DFT (PBEsol) predicts that spinel tritin tetranitride (Fd-3m, No. 227) has a calculated smallest direct gap of 0.468 eV. When it is measured, the band gap is 1.6 eV (γ, spinel, direct, approximate).